DFT results

Task: estimate the DFT-HSE06 result for monoclinic Ca2BiF (space group P21/c).
Answer: calculated band gap E_g 1.6 eV

Q: What does DFT-r2SCAN give for orthorhombic Sr4Pd5As5 (space group Cmcm)?
A: The calculated band gap E_g is 0.0 eV.